PBE0-D3(BJ)//ωB97X-D3(BJ) predicts that the fragmentation of an isolated SnH$_2$(CF$_3$) molecule into SnH$_2$⁻ and CF$_3$ upon electron attachment (remark: not checked against measurements) has a thermochemical threshold energy at 0 K of 0.38 eV.
r2SCAN+rVV10 predicts that the reaction Ru(tmm)(CO)3 → Ru(tmm)(CO)2* + CO* (Ru(tmm)(CO)3 = tricarbonyl(trimethylenemethane)ruthenium) at a full inhibitor layer of trichloro(propyl)silane (bound by Si(nPr)Cl3 → SiC3H7Cl2* + Cl*; 2.0 per nm²) on Cu (111), bare (supercell area of 1.48 nm²) (remark: not checked against measurements; a spectator ligand has slipped on or left its metal; the inhibitors move aside, over an unknown barrier) has a transition-state energy (relative to the separated reactants) of 1.42 eV, an activation barrier (from the adsorbed state) of 1.98 eV, a shift of the transition-state energy by the inhibitor (inhibited less uninhibited surface, each at its best site) of 2.17 eV and a reaction energy (from the separated reactants to the adsorbed products) of 1.38 eV.
RPBE//rev-vdW-DF2 gives the reaction BBr* → B* + Br* on W(110) (remark: not checked against measurements) a reaction energy (each species adsorbed separately) of -0.52 eV.
PBE0-D3(BJ)//ωB97X-D3(BJ) gives the gas-phase dissociative ionization e⁻ + ZrMeCl3 → ZrCl3⁺ + CH3 + 2 e⁻ (remark: not checked against measurements) a thermochemical threshold energy at 0 K of 10.76 eV.
ωB97M-V//ωB97X-D3(BJ) gives F⁻ formation from CHF=CF by gas-phase DEA with C$_2$HF as the neutral co-product (parent molecule: 1,2-difluorovinyl radical) (remark: not checked against measurements) a thermochemical threshold energy at 0 K of -0.97 eV.
PBE0-D3(BJ)//ωB97X-D3(BJ) predicts that gaseous ZrF(NMe2)2⁻ (singlet, anion of: bis(dimethylamido)fluorozirconium) has an electronic energy of the triplet relative to the singlet of 0.41 eV.
rev-vdW-DF2 gives Ta substituting for one Ni atom at a depth of 0.2 Å in Al/Ni-terminated NiAl(110) (remark: this method missed its lab check on pure metals) a substitution energy (Ta taken from solid Ta, Ni returned to ferromagnetic solid Ni) of 2.12 eV and a segregation energy (from the like site 4.2 Å deep, negative if this site is favored) of -0.49 eV.
ωB97M(2)//PBE0-D3(BJ) gives the gas-phase reaction Ta(OMe)5 + H2S → Ta(OMe)4(SH) + MeOH (remark: not checked against measurements; the saddle lies below the separated products; the barrier from the reactants' complex may be much higher) an activation enthalpy at 298 K (one step, from separated reactants) of 4.1 kJ/mol.
r2SCAN+rVV10//rev-vdW-DF2 gives TiBr$_2$* → TiBr* + Br* on the Si-terminated C54-TiSi$_2$(111) surface (remark: the same calculation in rev-vdW-DF2 missed its lab check) an activation barrier from the adsorbed reactant of 0.39 eV.
r2SCAN+rVV10 gives a shorted capacitor of tetragonal (P4mm) PbTiO3 (001) between RuO2-ended SrRuO3(001) electrodes (17 cation planes thick, ending in PbO, cubic perovskite SrRuO3 strained to fit the film, abrupt single-domain model, with Ba in place of all the outermost cations at its top interface, polarized toward the top interface) (remark: not checked against measurements; carriers spilled into the film in r2SCAN+rVV10, so barriers and fields reflect a pinned band edge, not the interface) an out-of-plane zero-field polarization of the structure in the film's middle of 49.5 μC/cm² and an electric displacement field in the film's middle of 46.9 μC/cm².
hybrid DFT (HSE06) predicts that aluminum substituting for gallium paired with a vacant gallium site (Al$_{\mathrm{Ga}}$–Va$_{\mathrm{Ga}}$) in monoclinic gallium oxide (charge -1, spin 1, on the Ga site with 4 O at a mean 1.84 Å and the Ga site with 4 O at a mean 1.84 Å, about C2h symmetry, nucleus: Ga with 6 O at 1.92 to 2.09 Å, 1.97 Å from the atom with the most spin, mean of 4 alike) (remark: the isotropic part lacks core polarization) has an isotropic ⁶⁹Ga hyperfine coupling a of -43.3 MHz and an axial ⁶⁹Ga hyperfine coupling b (A∥ = a + 2b) of -0.21 MHz.
hybrid DFT (HSE06) predicts that a hydrogen interstitial defect (H$_{\mathrm{i}}$) in theta-alumina (charge 0, spin 1/2, about Cs symmetry, nucleus: O with 1 H at 1.52 Å and 3 Al at 1.78 to 1.92 Å, 1.52 Å from the atom with the most spin) (remark: this charge is never the stable one) has a principal ¹⁷O hyperfine value (smallest in size) of -105 MHz, a principal ¹⁷O hyperfine value (middle in size) of -105 MHz, a principal ¹⁷O hyperfine value (largest in size) of -200 MHz and a core-polarization part of the isotropic ¹⁷O hyperfine coupling of 25.0 MHz.